First-principles data

crystal  symmetry  case  theory  remark  result
bare W(110) versus amorphous Si$_{3}$N$_{4}$ with 4.3 NH$_{2}$ and 4.3 NH per nm²  -  initial uptake of Mo(CO)6 after the inhibitor N,N-dimethylaniline (100 Pa; a full layer wherever it stays), precursor gas at 10 Pa  transition-state theory on rev-vdW-DF2//r2SCAN+rVV10 (no better than guessing on published processes)  this method missed its lab check on sticking probabilities; first steps on ideal surfaces, not a film's selectivity; one patch of a glass that a learned potential made; the slab has a lower form; this approach missed its lab check on selectivity; uptake on W(110) may be too low  log10 of the uptake selectivity for W(110) over Si$_{3}$N$_{4}$ (ratio of rates) at 150 °C 4.9; log10 of the uptake selectivity for W(110) over Si$_{3}$N$_{4}$ (ratio of rates) at 250 °C 3.5; log10 of the uptake selectivity for W(110) over Si$_{3}$N$_{4}$ (ratio of rates) at 350 °C 2.6
aqueous SiH(SiH$_{3}$)$_{2}$–Br + F⁻ reaction (Si–Br scission, cluster model of Si after halogen etching)  -  3 added explicit waters, c(etchant) = 1 mol/L, along the associative path  PBE0-D3(BJ)/SMD//B3LYP-D4  this method missed its lab check; the change with temperature is unreliable; rough, as its top isn't a saddle  log10 k (Eyring, per bond, k in s⁻¹, 80 °C, 1 M etchant) 6.0
melt-quenched amorphous InGaZnO$_{4}$ (quench rate 3 K/ps)  -  Ga atom (neighbours O at 1.85, 1.87 and 1.87 Å; nearest metal Ga at 3.15 Å; 1.87 Å from the defect) with the most spin in its sphere at an O vacancy (charge +1; the missing O was bonded to 1 In, 1 Ga and 1 Zn; nearest metals Ga at 1.9 Å, In at 2.1 Å, Zn at 2.2 Å, Ga at 3.6 Å and Ga at 3.7 Å)  LAK on r2SCAN geometries  a learned potential made the glass; this form is never the stable one in HSE06  integrated s spin density within the atom's PAW sphere 0.128 electrons; n$_{p}$↑ − n$_{p}$↓ within the atomic PAW sphere 0.108 electrons; local d spin magnetization in the PAW sphere 0.001 electrons
gas-phase reaction ZnH(OiPr) → Zn + iPrOH  -  -  CCSD(T)//PBE0-D3(BJ)  not checked against measurements  reaction enthalpy change, ΔH$_{rxn}$ (298 K) 39.7 kJ/mol
freestanding (001)-oriented HfO$_{2}$ thin film 6 cation layers thick, cut from the ferroelectric orthorhombic Pca2_1 phase  -  c-axis polarization, 26 Å² cell, 4 H$_{2}$O added to each surface, 1 H⁺ relocated from the positively poled to the negatively poled surface  r2SCAN on r2SCAN+rVV10 geometries  not checked against measurements  surface energy γ (mean of both faces, relative to the crystal and free H2O at 0 K) -0.99 J/m^2; ΔE vs. bulk m-phase (P21/c) and free H$_{2}$O at 0 K -208.6 meV per cation; parent-crystal ΔE vs. bulk monoclinic (P21/c) 61.7 meV per cation
free pair of neutral nickel and technetium atoms  -  lowest-lying state found, measured from the free-atom dissociation limit  scalar-relativistic PBE0  not checked against measurements  E$_{int}$ at R = 0.3 Å 7739.7 eV; E$_{int}$ at R = 0.35 Å 5196.1 eV; E$_{int}$ at R = 0.4 Å 3604.8 eV; E$_{int}$ at R = 0.45 Å 2566.6 eV; E$_{int}$ at R = 0.5 Å 1881.3 eV; E$_{int}$ at R = 0.6 Å 1015.1 eV
the reaction BHOC(CH3)(CHC(CH3)(O))* → acac* + BH* on Rh(211)  -  acac: acetylacetonate  optB88-vdW//rev-vdW-DF2  the same calculation in rev-vdW-DF2 missed its lab check; a bond is so stretched that an adsorbate may be little more than its pieces; further bonds break past the saddle  activation barrier relative to the adsorbed reactant 0.56 eV
reaction N2H4* → NH2NH* + H* on Ru(0001) precovered with 0.6 cymene per nm²  -  1.59 nm² cell, cymene: p-cymene  rev-vdW-DF2  -  nitrogen-hydrogen distance in the activated complex (bond being broken) 1.50 angstrom; absolute value of the transition-state imaginary frequency, frozen slab 1239 cm-1; Q$_{ads}$^TS (Bader, net) -0.19 e; zero-point energy correction to the forward activation energy -0.26 eV
4H-SiC  P63mc  O on C's site next to interstitial F, 4H polytype, charge 0, spin 1/2, on the quasi-cubic site of C, about Cs symmetry, nucleus: C with 4 Si at 1.87 to 1.89 Å, 4.46 Å from the atom with the most spin, mean of 2 alike  HSE06  -  smallest-magnitude principal component of the carbon-13 HFC tensor 32.4 MHz; ¹³C hyperfine tensor eigenvalue with the second-largest absolute value 32.5 MHz; largest-magnitude principal value of the ¹³C hyperfine tensor 35.7 MHz; core spin-polarisation contribution to the ¹³C Fermi contact term -0.20 MHz
the gas-phase protolysis MoF6 + HCl → MoClF5 + HF  -  -  transition-state theory with Eckart tunneling on CCSD(T)//ωB97X-D3(BJ)  the same calculation in ωB97M-V missed its lab check on rates; part of the path wasn't followed, so the barrier may be higher; its basis overbinds saddles with such heavy atoms, so the barrier is probably too low  decadic logarithm of the reaction rate constant in cm³ per molecule per second at 100 °C in the high-pressure limit -26.8; decadic logarithm of the reaction rate constant in cm³ per molecule per second at 200 °C in the high-pressure limit -23.8; decadic logarithm of the reaction rate constant in cm³ per molecule per second at 300 °C in the high-pressure limit -21.8; decadic logarithm of the reaction rate constant in cm³ per molecule per second at 400 °C in the high-pressure limit -20.4
an O vacancy with added H and F near the interface of amorphous HfO2 on amorphous InGa3Zn2O8  -  0.7 Å into the amorphous InGa3Zn2O8 from interface 1  HSE06  one site in one model; one charge is only metastable; the passivant doesn't stay bonded at the defect; this method missed its lab check  (+2/+1) charge transition level above the VBM of amorphous InGa$_{3}$Zn$_{2}$O$_{8}$ 4.19 eV
pristine C54 TiSi$_{2}$(001)  -  C atom (bonded to 2 H, C and Al; one of 2 alike) of intact adsorbed AlEt3, surface concentration Γ = 0.64 nm⁻²  r2SCAN+rVV10  the thin slab distorts; the surface is metastable, as it has a lower form  r(C-H) 1.10 angstrom; length of the C–C bond 1.54 angstrom; r(C-Al) 2.00 angstrom; Δz above the uppermost heavy atom of the adsorbate-free surface 3.2 angstrom
monoclinic ZrO$_{2}$  -  Al dopant on a Zr site, overall spin moment 1 μB when the defect charge is 0, 0 μB when it is -1  r²SCAN  the same atoms are lower as another defect; the host also self-traps holes; such energies were too low in their lab check  vertical optical transition energy for hole ionization at q = 0 1.36 eV
interstitial Ir in amorphous Si$_{3}$N$_{4}$  -  charge state +3, averaged over the lowest-energy site in each cell  r²SCAN  this method missed its lab check; a learned potential made the glass; charge or spin leaves the guest in some cells; an electronic state is unsure; the guest binds to a flaw of the glass in some cells  shortest Ir–X distance (X = any atom) 1.98 angstrom
Si2N2O  Cmc21  N on O's site, charge +1, spin 1, about Cs symmetry, nucleus: Si with 1 O at 1.62 Å and 3 N at 1.71 to 1.74 Å, 3.57 Å from the atom with the most spin, mean of 2 alike  DD-PBE0 on HSE06 geometries  HSE06, which gave the structure, may spread the hole too far  net spin within the atom's Voronoi cell 0.000 electrons
In-Ga-Zn oxide (amorphous, 2:3:1 metal atomic ratio)  -  O atom (neighbours Ga at 1.88 Å (which has 4 O), Zn at 2.12 Å (4 O), In at 2.19 Å (5 O), In at 2.25 Å (4 O); 3.18 Å from the defect) at an O vacancy (charge +1; the missing O was bonded to 2 In and 1 Ga; nearest metals In at 2.3 Å, In at 2.4 Å, Ga at 2.9 Å, In at 3.0 Å and Zn at 3.4 Å)  LAK on r2SCAN geometries  not checked against measurements; a learned potential made the glass; it may ionize in a larger cell; this form is never the stable one in HSE06  A$_{iso}$(¹⁷O) -101 MHz; ¹⁷O hyperfine tensor eigenvalue closest to zero -90.0 MHz; ¹⁷O hyperfine principal value (intermediate in magnitude) -91.0 MHz; largest-magnitude principal component of the oxygen-17 hyperfine interaction -122 MHz
gas-phase dissociative electron attachment e⁻ + Ir(C5Me5)(CO)2 → Ir(CO)2⁻ + C5Me5  -  -  ωB97M-V//ωB97X-D3(BJ)  not checked against measurements  thermodynamic threshold energy at 0 K 2.44 eV
aqueous oxidation of the Si-Si bond of Si(OSiH3)(SiH3)2-SiH3 (a cluster model of silicon under its native oxide) by H2O2  -  3 extra explicit H2O, [etchant] = 1 M, multistep oxidation pathway  ωB97M-V/C-PCM//B3LYP-D4  this method missed its lab check; the change with temperature is unreliable  log10 k (Eyring, per bond, k in s⁻¹, 80 °C, 1 M etchant) -6.7
gas-phase reaction Ru(CH2CHCH2)2(cod) → RuH(CH2CHCH2)(cod) + CH2CCH2  -  cod: 1,5-cyclooctadiene  optB88-vdW//ωB97M-V  the same calculation in ωB97M-V missed its lab check on main-group barriers; the saddle lies below the separated products; a bond opens before this saddle, over an unknown barrier  one-step enthalpy of activation, 298 K 128.5 kJ/mol
amorphous phase of SiO$_{2}$  -  one N2 molecule, saddle point at a single cell's diffusion bottleneck, in an Si7O7 ring, centered 2.08 Å from the closest atom of the guest-free glass, closest contact d(N–O) = 2.65 Å  r2SCAN+rVV10  a learned potential made the glass  maximum guest harmonic frequency in the frozen-host approximation 2490 cm-1; 2nd highest harmonic eigenfrequency of the guest with the glass immobilised 270 cm-1; 3rd largest harmonic wavenumber of the guest species with the host immobilized 210 cm-1; 4th highest harmonic normal-mode frequency of the gas species with the glass network fixed 190 cm-1; 5th highest harmonic normal-mode frequency of the gas species with the glass network fixed 150 cm-1
electron-impact ionization of GaH$_{3}$(AsH$_{3}$)(g) with fragmentation (ion: GaH$_{3}$⁺ as weakly associated fragments, neutral: AsH$_{3}$, outgoing electrons: 2)  -  -  r2SCAN-D4//ωB97X-D3(BJ)  not checked against measurements  thermodynamic threshold energy at 0 K 10.58 eV
Ru$_{2}$BaGe$_{2}$  Fddd  structure optimized with r2SCAN, axes chosen so that c > b > a  PBEsol + Boltzmann transport with a constant relaxation time  the same calculation in r2SCAN missed its lab check on Hall coefficients for a constant mean free path; the mean Hall coefficient's sign depends on the scattering that is assumed; so anisotropic that a polycrystal's value can lie far from the mean  ordinary low-field Hall coefficient R$_{H}$ for B ∥ a at 295 K (negative for electrons) 11.9 ×10⁻¹⁰ m³/C; ordinary low-field Hall coefficient R$_{H}$ for B ∥ b at 295 K (negative for electrons) -7.72 ×10⁻¹⁰ m³/C; ordinary weak-field Hall coefficient at 295 K with the field along the c axis (negative for electron-like carriers) -23.6 ×10⁻¹⁰ m³/C; ordinary ⟨R$_{H}$⟩ (295 K, B → 0, orientation average) -6.50 ×10⁻¹⁰ m³/C
bare TiN(100)  -  reaction MoCp2H2 → C10H11Mo* + H* (by C-H scission, with the H going to the surface's N; MoCp2H2 = bis(cyclopentadienyl)dihydridomolybdenum), 1.16 nm² cell, gas at 10 Pa  transition-state theory on optB88-vdW//r2SCAN+rVV10  r2SCAN+rVV10 missed its lab check on sticking probabilities; a higher saddle may lie on the way; crowded by its periodic images; the adsorbed molecule has a nearly broken bond; with estimated vibrations  decadic logarithm of the rate coefficient in s⁻¹ for reaction out of the adsorbed state at 250 °C 1.0
amorphous indium-gallium oxide (1:2 In:Ga)  -  O atom (bonded to 2 In and 1 Ga; 3.94 Å from the defect) at interstitial H (charge +1; as a hydroxyl; nearest metals Ga at 2.3 Å, In at 2.5 Å, In at 2.5 Å, Ga at 2.7 Å and Ga at 2.9 Å)  r²SCAN  not checked against measurements; a learned potential made the glass; without the cell's charged background, about 0.2 eV higher per unit of positive charge; with the core hole its sign may differ  initial-state contribution to the O 1s binding energy shift from the average over O atoms in the defect-free film -0.31 eV; ΔE$_{B}$(O 1s, initial state) with respect to the same site in the defect-free cell 0.16 eV